r2SCAN+rVV10 shifted to the HSE06 gap run on C19H16BrNO (P21) finished: onset of direct absorption at 1 per μm = 2.90 eV, computed onset above band gap = 0.04 eV, onset of direct absorption at 10 per μm = 4.21 eV, direct absorption at 589 nm = 0.00 per μm, efficiency of an ideal solar cell 0.5 μm thick by direct absorption = 3.4 %
r2SCAN meta-GGA run on Tl2AgBiF6 (C2/m) finished: mean electron effective mass = 1.10 m_e